First-principles data

At the r2SCAN+rVV10 level, the band of the bend of OH bonded to Si (the 2nd highest in wavenumber of 3 such; one mode per cell) at the reacting site after the step O-H* + Mo(NtBu)2(NMe2)2 → O-Mo(NtBu)2(NMe2)* + HNMe2 on SiO2(101) (α-cristobalite, 4.9 single silanols/nm²) (1.6 nm² cell) (remark: such values missed their lab check in r2SCAN+rVV10; the product may have lower forms) shows a harmonic wavenumber of 1011 cm-1 and a harmonic wavenumber with D in place of H of 777 cm-1.
According to PBEsol on r2SCAN geometries, vacancy-mediated Pt diffusion in molybdenum disilicide (MoSi2) in I4/mmm, No. 139 (on Si's site, paired with a vacancy of Si, rich limits set by the pure elements or spontaneous vacancies, ignoring other compounds) (remark: the same calculation in r2SCAN missed its lab check; may not be converged with the cell's size; an upper bound; diffusion in real samples may be far faster) has an activation energy of diffusion with equilibrium vacancies (Mo-rich) of 2.32 eV and an activation energy of diffusion with equilibrium vacancies (Si-rich) of 3.23 eV.